Computed values

Calculations on a single Cu adatom on Ag(110) with transition-state theory on PBEsol with r²SCAN+rVV10's prefactor (remark: the same calculation in r2SCAN+rVV10 missed its lab check on barriers) yield a rate per path of hopping in the easiest direction (25 °C) of 2e+07 s⁻¹, a rate per path of hopping in the easiest direction (100 °C) of 2.1e+08 s⁻¹, a rate per path of hopping in the easiest direction (250 °C) of 3e+09 s⁻¹ and a rate per path of hopping in the easiest direction (400 °C) of 1.3e+10 s⁻¹. With r²SCAN molecular dynamics, we obtain for one impact of a neutral 25 eV Ne atom on bromine-terminated silicon (100) in the 2×1 reconstruction (one Br at each end of every dimer) (normal incidence, b(Br) = 0.93 Å and b(Si) = 0.70 Å, with Br 2.1 Å above the top and Si at it, T_s = 0 K, depth counted from the highest atom of the host, positive below) (remark: one trajectory, not a mean) a gain in potential energy (at 25.3 fs) of 2.07 eV, a gain in potential energy (at 30.5 fs) of 1.00 eV, a gain in potential energy (at 68.4 fs) of 6.12 eV, a gain in potential energy (at 113.5 fs) of 9.92 eV, a gain in potential energy (at 165.4 fs) of 12.19 eV and a gain in potential energy (at 208.8 fs) of 11.23 eV. With PBEsol on HSE06 geometries, we obtain for the complex formed by a Ca substitutional on Al and a C substitutional on O (CaAl–CO) in alpha-alumina (charge 0, spin 1/2, about C1 symmetry, nucleus: Al with 5 O at 1.85 to 1.99 Å and 1 C at 2.14 Å, 2.14 Å from the atom with the most spin) (remark: this charge is never the stable one; the isotropic part lacks core polarization) an isotropic ²⁷Al hyperfine coupling a of 71.8 MHz and an axial ²⁷Al hyperfine coupling b (A∥ = a + 2b) of 7.67 MHz. With r²SCAN, we obtain for an O atom (neighbours Zn at 1.97 Å (which has 4 O), Zn at 2.05 Å (4 O), Zn at 2.07 Å (4 O), In at 2.18 Å (3 O); 2.74 Å from the defect) at an O vacancy with one H 2.7 Å away (charge 0; as H on metal; the missing O was bonded to 1 In and 2 Zn; the metals nearest to the vacant site are In at 1.7 Å, Zn at 2.2 Å, Zn at 2.5 Å, Zn at 2.6 Å and Zn at 3.1 Å) in amorphous InZnO_x (In/Zn = 1/5) (remark: a learned potential made the glass; this form is never the stable one in HSE06) a net s spin on the atom (in its PAW sphere) of 0.003 electrons and a net p spin on the atom (in its PAW sphere) of 0.070 electrons. With r²SCAN+rVV10, we obtain for a polar orthorhombic Hf₀.₅Zr₀.₅O₂(111) thin film (space group Pca2_1) with iridium (111) top and bottom electrodes shorted together (6 cation planes thick, ordered alloy, fcc Ir strained to fit the film, abrupt single-domain model, polarization counted from cubic fluorite, with 1 O removed for each outermost cation at its top interface, at the top electrode) (remark: this method missed its lab check; includes any change in the interface's bonding) a change in the electron barrier on polarization switching (pointing away from the electrode minus toward it) of 0.29 eV and an effective screening length of 0.042 Å. Calculations on a surface Al atom (bonded to 3 N, and to As of the adsorbate; level with the adsorbate-free surface's top heavy atom; one of 2 alike) beside reacted AsH3 (split into AsH2 (on Al) and H (on N)) on pristine AlN (10-10) facet (surface coverage 1.08 nm⁻²) with r²SCAN on r²SCAN+rVV10 geometries (remark: other products may be lower) yield a Bader charge of Al (ground state) of 2.34 e and a Bader charge of Al (with the core hole, counting its charge) of 2.33 e. Calculations on the 11 non-hydroxyl O atoms (those within 4 Å of the defect) at interstitial H (charge +1; as a hydroxyl; nearest metals In at 2.5 Å, In at 2.7 Å, In at 2.9 Å, In at 3.0 Å and In at 3.1 Å) in amorphous InGaO_x (In/Ga = 3/1) with r²SCAN (remark: not checked against measurements; a learned potential made the glass; without the cell's charged background, about 0.2 eV higher per unit of positive charge) yield a mean initial-state O 1s binding-energy shift (relative to the same atoms without the defect) of 0.18 eV. Calculations on one impact of a neutral 25 eV Ne atom on bare (0001) surface of α-quartz SiO₂, closed by siloxane bridges (incident along the normal, aimed at a point 0.1 Å from the highest Si atom, on a line that passes 1.57 Å from O at the top and 1.51 Å from O 0.1 Å below the top, slab at 0 K, depths below the host's highest atom, negative above it) with r²SCAN molecular dynamics (remark: one trajectory, not a mean) yield a distance from the projectile to its nearest atom (at 0.8 fs) of 3.10 Å, a distance from the projectile to its nearest atom (at 5 fs) of 2.56 Å, a distance from the projectile to its nearest atom (at 9.3 fs) of 2.01 Å, a distance from the projectile to its nearest atom (at 14.5 fs) of 1.33 Å, a distance from the projectile to its nearest atom (at 17.5 fs) of 1.18 Å and a distance from the projectile to its nearest atom (at 27 fs) of 1.97 Å. With HSE06, we obtain for a Bi substitutional on Y (BiY) in cubic yttrium oxide (Y site, CN = 6 (O), d_avg = 2.28 Å, M = 1 μB (q = -1), 0 μB (q = -2), metastable at q = -2) (remark: one charge is never the lowest (negative U)) a mass-weighted displacement ΔQ between the charge states (-1/-2) of 6.68 amu^½ Å and a largest displacement of an atom between the charge states (-1/-2) of 0.43 Å. Calculations on a Nb substitutional on As (NbAs) in arsenic triselenide in C2/m, #12 (at the 4i position with 6 Se nearest neighbours at 2.68 Å on average) with DD-RSH-CAM (remark: less sure for a partly filled d or f shell; a charge may not be stable; this method missed its lab check) yield a transition level above valence band (-1/-2) of 0.93 eV and a transition level below conduction band (-1/-2) of 0.00 eV. With r²SCAN+rVV10, we obtain for a-ZrO₂/a-Al₂O₃ interface with a nearby oxygen vacancy (0.6 Å into the amorphous ZrO2 from interface 1, total charge 0, reaction: the O vacancy + H2 → 2 H on its cations) (remark: one path at one site in one model; the H2 is bound to the site; an end point may not be fully relaxed; not checked against measurements) an energy of the final state relative to the neutral site alone and H2 in the gas of -0.74 eV. With r²SCAN, we obtain for the complex formed by a N substitutional on O and a Hf substitutional on La (NO–HfLa) in A-type lanthanum oxide (charge -2, on the O site with 4 La at 2.37 to 2.45 Å, atom: Hf with 1 N at 2.02 Å and 4 O at 2.07 to 2.23 Å, part of the defect) a Bader charge of Hf (ground state) of 2.39 e. With HSE06, we obtain for Cr on Si's site in Si2N2O in Cmc21 (charge 0, spin 1, about C1 symmetry, nucleus: O with 1 Si at 1.63 Å and 1 Cr at 1.73 Å, 1.73 Å from the atom with the most spin) a net p spin on the atom (in its PAW sphere) of -0.004 electrons. Calculations on an O atom (bonded to 3 Ga at 1.81 to 2.12 Å) in amorphous In-Ga-Zn oxide (In:Ga:Zn = 1:4:1) (defect-free, quenched sample 4) with LAK on r²SCAN geometries (remark: such values missed their lab check; a learned potential made the glass) yield a quadrupole coupling C_Q of ¹⁷O of 2.89 MHz. Calculations on an In atom (bonded to 5 O; 3.64 Å from the defect) at an O vacancy holding one H (charge -1; as H on metal; the missing O was bonded to 1 In and 3 Zn; nearest metals In at 1.7 Å, Zn at 1.9 Å, Zn at 2.0 Å, Zn at 2.2 Å and Zn at 3.1 Å) in amorphous InZnO_x (In/Zn = 1/3) with LAK on r²SCAN geometries (remark: such values missed their lab check, which had only other elements; a learned potential made the glass; it may ionize in a larger cell; metals trap two of the electrons, and in HSE06 such forms are almost never as stable as charge +1) yield a quadrupole coupling C_Q of ¹¹⁵In of 310 MHz. Calculations on an O atom (bonded to 2 Ga and 1 Zn; 2.61 Å from the defect) at interstitial H (charge -1; as H on metal; nearest metals Ga at 1.5 Å, Zn at 2.1 Å, Ga at 2.5 Å, Ga at 2.8 Å and Ga at 2.9 Å) in amorphous GaZnO_x (Ga/Zn = 5/1) with HSE06 on r²SCAN geometries (remark: such values missed their lab check; a learned potential made the glass; usually not the lowest form at this charge) yield a quadrupole coupling C_Q of ¹⁷O of 6.06 MHz. With harmonic transition-state theory on rev-vdW-DF2, we obtain for the reaction HfHCp(NH)Cl* → HfCp(NH)Cl* + H* on Hf/N-terminated HfN(100) (remark: this method missed its lab check on barriers) a log10 of the forward rate constant in s⁻¹ (200 °C) of 6.1, a log10 of the forward rate constant in s⁻¹ (300 °C) of 7.3, a log10 of the forward rate constant in s⁻¹ (400 °C) of 8.2 and a log10 of the backward rate constant in s⁻¹ (300 °C, per site at unit coverages) of 10.6. Calculations on Zn migration by the interstitial mechanism in zinc-blende AlAs in F-43m (path: the lowest for long-range travel, charge +2) with r²SCAN (remark: not checked against measurements) yield a migration barrier at a hydrostatic volume change of -1.5% of 0.595 eV, a migration barrier at a hydrostatic volume change of +1.5% of 0.596 eV, a migration barrier at -2% biaxial strain in the (001) plane in the most favourable orientation of 0.588 eV, a migration barrier at +2% biaxial strain in the (001) plane in the most favourable orientation of 0.583 eV, a migration barrier at -1% strain under uniaxial stress along [110] in the most favourable orientation of 0.588 eV and a migration barrier at +1% strain under uniaxial stress along [110] in the most favourable orientation of 0.589 eV. With r²SCAN on r²SCAN+rVV10 geometries, we obtain for a free-standing (001) slab of tetragonal (P42/nmc) Hf₀.₅Zr₀.₅O₂ with 6 cation layers (alternating Hf/Zr planes, 2 Cl substituting for each of 1 O per 26 Å² per side, indexed to a 3.6 × 3.6 × 5.2 Å cell) (remark: not checked against measurements; the bare film is only metastable; it may have no barrier to the lower form; only metastable) an energy change from the bare film (per O replaced by 2 Cl, taking up HCl and giving off H2O, negative if favorable) of -0.176 eV. Calculations on Cu on Zn's site next to S on O's site in wurtzite ZnO in P63mc (charge 0, spin 1/2, about Cs symmetry, nucleus: Zn with 3 O at 1.96 Å and 1 S at 2.25 Å, 3.66 Å from the atom with the most spin, mean of 2 alike) with PBEsol on HSE06 geometries (remark: the isotropic part lacks core polarization) yield an isotropic ⁶⁷Zn hyperfine coupling a of -1.21 MHz and an axial ⁶⁷Zn hyperfine coupling b (A∥ = a + 2b) of -0.55 MHz. Calculations on an O atom (bonded to 1 In, 1 Ga and 1 Zn; 3.33 Å from the defect) at an O vacancy (charge 0; the missing O was bonded to 1 In and 2 Ga; nearest metals Ga at 1.8 Å, In at 1.8 Å, Ga at 2.8 Å, Ga at 3.3 Å and Zn at 3.3 Å) in amorphous 1:3:2 indium-gallium-zinc oxide with LAK on r²SCAN geometries (remark: such values missed their lab check; a learned potential made the glass) yield a quadrupole coupling C_Q of ¹⁷O of 4.80 MHz. With PBEsol + Landauer transport, we obtain for the hcp Ru(0001) / L12 Zr3Al(111) junction (listed from the bottom up, matched at 16:3 surface cells, strained by up to 0.4%, each crystal's close-packed rows turned from the last one's by 30°) (remark: the same calculation in r2SCAN missed its lab check on sharp joins of pure metals; an idealized interface) a specific resistance of 1.72 fΩ m², a mean electron reflection probability (incident from the lower Ru) of 80.4 %, a mean electron reflection probability (incident from the upper Zr3Al) of 32.8 % and a Landauer conductance per area of 0.3296 ×10¹⁵ S/m². Calculations on an In atom (neighbours O at 2.04, 2.15, 2.16, 2.21 and 2.24 Å; nearest metal Zn at 3.15 Å; 2.49 Å from the defect) at an O vacancy (charge +2; the missing O was bonded to 3 In and 1 Zn; nearest metals Zn at 2.0 Å, In at 2.4 Å, In at 2.5 Å, In at 2.6 Å and In at 3.3 Å) in amorphous InZnO_x (In/Zn = 2/1) with LAK on r²SCAN geometries (remark: such values missed their lab check, which had only other elements; a learned potential made the glass) yield a quadrupole coupling C_Q of ¹¹⁵In of -169 MHz and a field-gradient asymmetry η of 0.34. Calculations on the reaction Ru(acac)2(CO)2* → Ru(CH3C(O)CC(CH3)O)(acac)(CO)2* + H* on Al-terminated RuAl(100) precovered with 4.3 C2H5 per nm² (1.61 nm² cell, acac: acetylacetonate) with harmonic transition-state theory on optB88-vdW//rev-vdW-DF2 (remark: the same calculation in rev-vdW-DF2 missed its lab check on clean surfaces' barriers; any barrier to entering the layer is left out; may be too fast, as any rise to the separated fragments isn't counted) yield a log10 of the reaction probability per collision from the gas (300 °C, if the layer doesn't block it) of 0.0.